DFT results

compound  space group  system  theory  remark  ¹⁷O HFC principal value A_ii (lowest in magnitude) [MHz]  ¹⁷O principal hyperfine coupling constant (middle by magnitude) [MHz]  ¹⁷O HFC principal value A_ii (greatest in magnitude) [MHz]  core-polarisation term of the isotropic ¹⁷O HFCC [MHz]
monoclinic HfO2  P21/c  Lu on Hf's site next to Ti on Hf's site, charge 0, spin 1/2, about C1 symmetry, nucleus: O with 3 Hf at 2.04 to 2.15 Å, 2.74 Å from the atom with the most spin  HSE06  -  -0.01  0.17  -18.8  5.18
MgO  Fm-3m  Ti-on-Mg substitution next to a Mg monovacancy, charge -2, spin 1, about C2v symmetry, nucleus: O with 5 Mg at 2.07 to 2.13 Å and 1 Ti at 2.21 Å, 2.21 Å from the atom with the most spin, mean of 2 alike  HSE06  -  -1.86  2.42  2.92  0.42
alpha-Al2O3  -  Ca-on-Al substitution next to the H interstitial, charge +2, spin 1, about C1 symmetry, nucleus: O with 4 Al at 1.87 to 2.19 Å and 1 O at 2.15 Å, with the most spin  HSE06  -  14.7  14.8  -115  36.4
HfZrO4  Pc  Sr on Hf's site next to a vacancy of O, polar orthorhombic phase, Hf and Zr in alternate (001) planes, charge +1, spin 1/2, on the O site with 2 Hf and 1 Zr at a mean 2.11 Å, about C1 symmetry, nucleus: O with 1 Hf at 2.11 Å, 2 Zr at 2.17 to 2.18 Å and 1 Sr at 2.72 Å, 2.67 Å from the atom with the most spin  HSE06  this charge is never the stable one  -1.84  -2.02  -11.6  2.52